When InAl2NAs2 (Cm) is calculated with PBEsol, the lowest optical phonon at the zone centre (negative if imaginary) is 61.03 cm⁻¹. When MgZrN2 (I41/amd) (-1% biaxial strain in the (001) plane) is calculated with PET-MAD-S 1.6 (machine-learned potential), the energy relative to the unstrained cell is 3.247 meV/atom and the mean in-plane stress, positive in tension is -4.629 GPa. When Na4AuI2Cl (No. 10) is calculated with PBEsol, the lowest optical phonon at the zone centre (negative if imaginary) is 24.57 cm⁻¹, the mean electronic relative permittivity is 3.907 and the long-wavelength refractive index (mean over directions) is 1.976. When Ag4Pt2GaGe (No. 187) is calculated with SevenNet-l3i5 (machine-learned potential), the lowest optical phonon at the zone centre (negative if imaginary) is 47.19 cm⁻¹. When MgCd3SSe3 (No. 160) (+2% (0001) biaxial strain) is calculated with HSE06 (remark: without LO-TO splitting), the highest zone-center phonon is 300 cm⁻¹. We ran PET-OMat-S (machine-learned potential) on Zr2WIn (No. 123) and found that its elastic constant C44 is 57.60 GPa, its Poisson's ratio (Hill average) is 0.308, its longitudinal speed of sound in a polycrystal is 4.349 km/s, its transverse speed of sound in a polycrystal is 2.290 km/s and its elastic Debye temperature is 277.4 K. We ran r2SCAN on NbRuGe (No. 187) (remark: without LO-TO splitting) and found that its highest zone-center phonon is 268 cm⁻¹. We ran GW (G0W0 from PBEsol) on B3As2Sb (No. 119) (+1% (001) biaxial strain) and found that its calculated band gap is 1.28 eV. We ran r2SCAN+D3(BJ) on CaAl2S4 (No. 166) and found that its volume is 22.0 Å³ per atom. When BaSrSi8O18 (P312) is calculated with HSE06 (remark: doubtful: it includes the strain energy of another functional's geometry), the energy of mixing from BaSi4O9 and SrSi4O9 in the P-6c2 structure is 1.453 meV/atom. We ran HSE06 on CoCu2In2 (No. 156) (under an applied pressure of 16 GPa) and found that its lowest optical phonon at the zone centre (negative if imaginary) is 92.64 cm⁻¹. We ran r2SCAN+D3(BJ) on Al2Si2O7 (No. 12) and found that its static dielectric constant is 17.2. When Ta3NbAs4O4 (No. 1) is calculated with PBEsol+DMFT, the largest lasting moment of a d shell in the paramagnet is 0.136 μB, the largest instantaneous moment of a d shell is 1.617 μB and the mass enhancement of the quasiparticles is 1.037. We ran PET-OMAD-S (machine-learned potential) on Ba2Cu (P-3m1) (remark: without LO-TO splitting) and found that its highest zone-center phonon is 106 cm⁻¹. When Cu2HgZrSe2Te2 (No. 42) (+2% (100) biaxial strain) is calculated with PBEsol, the lowest optical phonon at the zone centre (negative if imaginary) is 22.85 cm⁻¹. We ran LDA on TaSi3CGe3 (Pmm2) and found that its formation energy is 0.29 eV per atom. We ran LDA on ZrIn2Al (No. 119) and found that its formation energy is -0.34 eV per atom. When In2AlGaP3As (No. 8) (-1% (010) biaxial strain) is calculated with GFN1-xTB (tight binding), the volume is 23.6 Å³ per atom. When SnGe3C2 (No. 156) (under an applied pressure of 5 GPa) is calculated with LDA, the calculated band gap is 0.00 eV. When Ba3Pd3Zn3CdSi2 (Cm) is calculated with vdW-DF-cx, the density of states within about 0.4 eV of the Fermi level is 0.568 states/eV per atom. We ran PBEsol on Sr2Ca2Ru4SiGe3 (No. 107) (remark: without LO-TO splitting) and found that its highest zone-center phonon is 371 cm⁻¹. We ran PBEsol on Ca2InO3F (No. 129) and found that its formation energy is -2.54 eV per atom. We ran PET-OMAD-S (machine-learned potential) on Cu2HgGeSe2Te2 (No. 42) (-1.6% (010) biaxial strain) and found that its volume is 24.9 Å³ per atom. We ran PET-OMat-S (machine-learned potential) on Ti2Pd2GeSi (No. 160) and found that its volume is 17.3 Å³ per atom. We ran LDA on ScNaTe2 (No. 113) (in the ScAgTe2 lattice) (remark: without LO-TO splitting) and found that its highest zone-center phonon is 289 cm⁻¹. We ran WC on BaZnSi3 (I-4m2) and found that its density of states within about 0.2 eV of the Fermi level is 0.374 states/eV per atom. When CdHg3Se3Te (No. 160) is calculated with PBEsol, the lowest optical phonon at the zone centre (negative if imaginary) is 12.87 cm⁻¹ and the lattice thermal conductivity across the c axis at 300 K is 0.665 W/(m K). When SrC2 (No. 12) is calculated with evGW0@PBEsol, the calculated smallest direct gap is 4.711 eV. We ran N12-SX on BeHg2Zn2Se5 (I-4m2) (+1.2% uniaxial strain along [100]) and found that its calculated smallest direct gap is 1.349 eV. When hexagonal La2O3 (P-3m1) (+1.5% uniaxial strain along [11-20]) is calculated with optB88-vdW, the energy relative to the unstrained cell is 1.092 meV/atom and the uniaxial stress, positive in tension is 1.395 GPa. When Ga3P2As (No. 12) is calculated with PBEsol (remark: without LO-TO splitting), the highest zone-center phonon is 447 cm⁻¹. We ran r2SCAN on Ir3In2Al (No. 123) (remark: without LO-TO splitting) and found that its highest zone-center phonon is 364 cm⁻¹.